Calculated properties

Formula, Symmetry, System, Functional, Remark, Result
amorphous Al2O3 with 7.2 F per nm², -, "reaction Al* + F* + H2(g) → AlH* + HF(g) at a top Al atom (originally bonded to 2 O and 2 F), 1.11 nm² cell", ωB97M-V//r2SCAN+rVV10, "not checked against measurements; one patch of a glass that a learned potential made; the surface is metastable, as it has a lower form", reaction energy of the ligand's uptake 1.70 eV
ferroelectric o-phase (Pca21) Hf0.5Zr0.5O2 (001) layer between two grounded Ti-terminated TiN (111) contacts, -, "8 cation planes thick, ordered alloy, rock-salt TiN strained to fit the film, abrupt single-domain model, polarization counted from cubic fluorite, with Ti in place of all the outermost cations at its top interface", LDA on r2SCAN+rVV10 geometries, not checked against measurements; sensitive to spin, difference between the polarities in the two interfaces' mean electron barrier (polarized up minus down) -0.09 eV
Si2H6* + Br* → SiH3SiH2* + HBr* on Si-terminated tetragonal WSi2(112), -, -, optB88-vdW//rev-vdW-DF2, not checked against measurements, reaction energy (each species adsorbed separately) 0.68 eV
Al(N(CH3)2)2Cl on the Al termination of Al3Ti(110), -, -, r2SCAN+rVV10//rev-vdW-DF2, the same calculation in rev-vdW-DF2 missed its lab check on binding energies, harmonic free energy of adsorption at 10 Pa (200 °C) -1.42 eV; harmonic free energy of adsorption at 10 Pa (300 °C) -1.10 eV; harmonic free energy of adsorption at 10 Pa (400 °C) -0.78 eV
the gas-phase dissociative electron attachment e⁻ + Si(NH3) → Si⁻ + NH3, -, -, r2SCAN-D4//ωB97X-D3(BJ), not checked against measurements, thermochemical threshold energy at 0 K -0.43 eV
CaPdCd, Pnma, r2SCAN-optimized geometry with lattice parameters b < a < c, r2SCAN + Boltzmann transport with a constant mean free path, this method missed its lab check; a component's sign depends on the scattering that is assumed, ordinary weak-field Hall coefficient at 295 K (negative if electron-like) (field along a) -0.490 ×10⁻¹⁰ m³/C; ordinary weak-field Hall coefficient at 295 K (negative if electron-like) (field along b) -2.85 ×10⁻¹⁰ m³/C; ordinary weak-field Hall coefficient at 295 K (negative if electron-like) (field along c) -1.61 ×10⁻¹⁰ m³/C; ordinary weak-field Hall coefficient at 295 K (negative if electron-like) (averaged over directions) -1.65 ×10⁻¹⁰ m³/C
reaction cyclo[CH(Si)CHCHCHCH]* → (Cp)* + Si* on Sc/Si-terminated ScSi(010) (axes c < a < b), -, -, rev-vdW-DF2, this method missed its lab check; the saddle has no imaginary mode on a rigid slab, activation barrier from the adsorbed reactant 0.19 eV
Ta(CH3O)(NH3) adsorbed on the N termination of epsilon-TaN(10-11), -, -, rev-vdW-DF2, this method missed its lab check, "formation energy (against Ta(s), CH4(g), H2O(g), NH3(g) and H2(g)) -1.29 eV"
"In-Ga-Zn oxide (amorphous, 2:1:1 metal atomic ratio)", -, "Zn atom (bonded to 4 O at 1.89 to 2.20 Å), non-defective cell, melt-quench realization 4", HSE06 on r2SCAN geometries, such values missed their lab check; a learned potential made the glass, quadrupole coupling C_Q of ⁶⁷Zn 28.6 MHz
gaseous SiH3OO⁻, -, "rearranged, anion of: silylperoxyl radical", ωB97M-V//ωB97X-D3(BJ), -, ground-state spin multiplicity 1
amorphous HfO2 with 6.7×10¹⁴ OH/cm², -, "reaction O-H* + Hf(NMe2)4 → O-Hf(NMe2)3* + HNMe2 (Hf(NMe2)4 = tetrakis(dimethylamido)hafnium) at a full inhibitor layer of 1,2,4-triazole (bound by triazole + OH* → C2H2N3* + H2O; 4.2 per nm²), less one molecule per cell,, cell footprint 1.19 nm², gas pressure set to 10 Pa", transition-state theory on ωB97M-V//r2SCAN+rVV10, "not checked against measurements; from a constrained structure, not a true saddle; one patch of a glass that a learned potential made; the top may be a constrained point on the way into the layer; with estimated vibrations", "log10 of the net rate per site in s⁻¹, ignoring competing reactions (150 °C) -1.2; log10 of the net rate per site in s⁻¹, ignoring competing reactions (250 °C) -2.5; log10 of the net rate per site in s⁻¹, ignoring competing reactions (350 °C) -3.3"
"(2,4-dimethylpentadienyl)(ethylcyclopentadienyl)ruthenium adsorbed on Si(100)-(2×1), with one H on each dimer atom", -, "undissociated, 0.85 molecules/nm²", HSE06-D3//r2SCAN+rVV10, not checked against measurements, adsorption energy (negative if bound) -0.80 eV
a free-standing (111) film of 3 cation layers cut from polar orthorhombic (Pca21) Hf0.5Zr0.5O2, -, "polar axis c, Hf and Zr in alternate planes, with 4 H2O taken up on each face and 1 × (H⁺ taken off on the positive face and H⁺ added on the negative face) per 45 Å² cell", HSE06 on r2SCAN+rVV10 geometries, not checked against measurements; some molecules are loosely bound and turn easily; sensitive to the arrangement of H, "vacuum level at the polarization's positive face minus that at its negative face 0.91 eV; change in ionisation energy from the bare film (from the bulk band edge, mean of both faces) -1.55 eV"
In-Zn-O in the amorphous phase (In:Zn at. ratio 1:3), -, "O atom (bonded to 3 In and 1 Zn; 3.56 Å from the defect) at an O vacancy holding two H (charge +2; as one H on metal and a hydroxyl; the missing O was bonded to 1 In and 3 Zn; nearest metals Zn at 1.9 Å, Zn at 1.9 Å, In at 2.4 Å, Zn at 2.5 Å and Zn at 3.0 Å)", HSE06 on r2SCAN geometries, such values missed their lab check; a learned potential made the glass, quadrupole coupling C_Q of ¹⁷O -1.04 MHz
"Ir(111), with a quarter layer of O in fcc hollows (2×2)", -, "N atom (bonded to H and 2 Si; donating an H bond to O) of intact adsorbed SiMe3(NHSiMe3), coverage 0.98 per nm²", r2SCAN ΔSCF on r2SCAN+rVV10 geometries, not checked against measurements, "core-level N 1s binding-energy shift (relative to N bonded to H and 2 Si in gaseous SiMe3(NHSiMe3), after adding the adsorbate-free surface's work function) -0.57 eV; initial-state part of the N 1s shift (relative to N bonded to H and 2 Si in gaseous SiMe3(NHSiMe3), after adding the adsorbate-free surface's work function) 0.91 eV; final-state (screening) part of the N 1s shift (relative to N bonded to H and 2 Si in gaseous SiMe3(NHSiMe3), after adding the adsorbate-free surface's work function) -1.48 eV"
removal of one oxygen atom from an isolated MoOClI molecule to leave MoClI, -, -, r2SCAN-D4//ωB97X-D3(BJ), not checked against measurements, bond dissociation energy at 0 K 6.73 eV
gas-phase dissociation AlH2(iBu) → AlH2 + iBu, -, -, ωB97M-V//ωB97X-D3(BJ), not checked against measurements, bond dissociation energy at 0 K 3.40 eV
reaction [Cu(H2O)6]²⁺ + C7H3NO4²⁻ ⇌ [Cu(C7H3NO4)(H2O)2] + 4 H2O in aqueous solution, -, "ligand, in any protonation state: dipicolinate", PBE0-D3(BJ)/SMD//B3LYP-D4 with no outer waters, the same calculation in ωB97M-V/SMD missed its lab check; the method's mean absolute error on like measurements is 8.8 log units, log10 of the binding constant at 25 °C 27.1
fourth transition state in the aqueous cleavage of the Si-O bond of Si(OH)F2-OSiH3 (a cluster model of SiO2) by HF2⁻, -, "4 further explicit waters, etchant at 1 mol/L, associative path; at this point: Si-O breaks", B3LYP-D4/C-PCM, -, Si-O distance (bond to the leaving group) 2.798 Å; magnitude of the imaginary frequency 66 cm-1
lone Na atom on a substrate-free pristine 1T-HfS2 single layer, -, adatom at its binding site, r2SCAN+rVV10, this method missed its lab check, distance from the sheet's mid-plane 3.25 Å
hydrogenated amorphous SiCN with 21 atomic percent hydrogen (simulated as Si46N32C26H28), -, "one HF molecule, at the limiting aperture of a single model cell, centered 1.75 Å from the closest atom of the undeformed glass, with a nearest contact of 1.82 Å from diffusant F to network H", transition-state theory on r2SCAN+rVV10, "not checked against measurements; the glass is a bond-switching model; may hold only below about 10^-1 Pa; for the intact gas, which may also react with the glass; the gas reacts beyond the saddle; one of the path's saddles is unconfirmed, so the barrier may be too low; uncertain by an order of magnitude or more; a real film may be far more permeable", "log10 of the permeability in mol/(m s Pa) (that cell's, dilute gas, 25 °C) -21.0"
F⁻-mediated splitting of SiF3-OSi(OSiH3)3 (SiO2 model cluster) at its Si–O bond under aqueous conditions, -, "with 3 extra explicit water molecules and 1 M etchant, via an associative route", r2SCAN-D4/SMD//B3LYP-D4, "this method missed its lab check; no saddle was found, so a constrained structure stands in for it", "Gibbs energy of the first transition state relative to the separated reactants (Si-F forms, 25 °C) 25.7 kJ/mol"
electron-impact cracking of GeOBr2 gas to GeBr2⁺ + O + 2e⁻, -, -, r2SCAN-D4//ωB97X-D3(BJ), not checked against measurements, thermochemical threshold energy at 0 K 13.03 eV
copper (Cu), Fm-3m, "substitutional W-P pair (both on Cu sites), 108-atom host supercell", RPBE on rescaled r2SCAN geometries, "not checked against measurements; only an order of magnitude, with no vibrational entropy", "log10 of the equilibrium pairing constant (the pairs' concentration over the product of the lone atoms', all per host atom, in dilute solution at 100 °C) 6.6; log10 of the equilibrium pairing constant (the pairs' concentration over the product of the lone atoms', all per host atom, in dilute solution at 400 °C) 4.2"